With ωB97X-D3(BJ), we obtain for the exit-channel complex of the gas-phase AlF3 + SiH2Cl2 → AlClF2 + SiH2ClF ligand exchange (singlet) a r(Si–F) for the bond made in the reaction of 1.68 Å and a Mayer bond order for the silicon–fluorine bond established in the course of the reaction of 0.79.